Simulation summary

When the barium yttrium platinum oxide BaY₂PtO₅ (P4/mbm, tetragonal) is calculated with DFT (r2SCAN), the magnetic moment per atom is 0.0 μB per atom.
When intermetallic Ti₃Rh₂In₃ (P-62m, hexagonal) is calculated with r2SCAN+rVV10, the magnetic moment per atom is 0.0 μB per atom.
We ran r2SCAN+rVV10 on AgGeSb₂Te₅ (P3m1, trigonal) and found that its magnetic moment per atom is 0.0 μB per atom.
We ran r2SCAN+rVV10 on BaSrSb (I4/mmm) and found that its magnetic moment per atom is 0.0 μB per atom.
We ran r2SCAN+rVV10 on BaSbF₅ (Pbcm, orthorhombic) and found that its magnetic moment per atom is 0.0 μB per atom.
When Re2ZnAl2Si (P4mm) is calculated with DFT (r2SCAN), the magnetic moment per atom is 0.0 μB per atom.
When NbSe₂I₂ (P-1, triclinic) is calculated with HSE06+D3, the magnetic moment per atom is 0.0 μB per atom.
We ran HSE06+D3 on norsethite barium magnesium carbonate (R-3c, rhombohedral) and found that its magnetic moment per atom is 0.0 μB per atom.
When intermetallic LuRhCu₄ (F-43m, cubic) is calculated with DFT (r2SCAN), the magnetic moment per atom is 0.0 μB per atom.
We ran r2SCAN+rVV10 on Cr₂BrCl₂F (Pm, monoclinic) and found that its magnetic moment per atom is 0.0 μB per atom.
When CsMoO3(OH) (P21/c) is calculated with hybrid DFT (HSE06), the magnetic moment per atom is 0.0 μB per atom.
We ran r2SCAN+rVV10 on rock-salt caesium chloride and found that its magnetic moment per atom is 0.0 μB per atom.
We ran DFT (r2SCAN) on intermetallic Dy₅Pd₂Tl (I4/mcm, tetragonal) (remark: 4f moments left out; the magnetic order is undecided) and found that its magnetic moment per atom is 0.1 μB per atom.
When Sn₅Ir₆SiB (P-62m, hexagonal) is calculated with DFT (r2SCAN), the magnetic moment per atom is 0.0 μB per atom.
We ran DFT (r2SCAN) on intermetallic Ti₂CoGa₈ (P4/mmm, tetragonal) and found that its magnetic moment per atom is 0.0 μB per atom.
We ran DFT (r2SCAN) on BaPtAl (P213) and found that its magnetic moment per atom is 0.0 μB per atom.
When titanyl fluoride (TiOF₂) (C2, monoclinic) is calculated with r2SCAN+rVV10, the magnetic moment per atom is 0.0 μB per atom.
When Zr₂CH (P3m1, trigonal) is calculated with DFT (r2SCAN), the magnetic moment per atom is 0.2 μB per atom.
When K₂MgSe₂O₆ (R-3m, rhombohedral) is calculated with DFT (r2SCAN), the magnetic moment per atom is 0.0 μB per atom.
We ran DFT (r2SCAN) on Be₂CdSiSe₅ (P1, triclinic) and found that its magnetic moment per atom is 0.0 μB per atom.
We ran DFT (PBE) on the cesium barium ruthenium phosphide CsBaRu₄P₄ (P4/mmm, tetragonal) and found that its magnetic moment per atom is 0.0 μB per atom.
When NiRuP (F-43m) is calculated with DFT (r2SCAN), the magnetic moment per atom is 0.0 μB per atom.
We ran DFT (r2SCAN) on BiNd₃O₄Cl₄ (Pmm2, orthorhombic) (remark: 4f moments left out) and found that its magnetic moment per atom is 0.0 μB per atom.
We ran r2SCAN+rVV10 on intermetallic LuPt (Pm-3m, cubic) and found that its magnetic moment per atom is 0.0 μB per atom.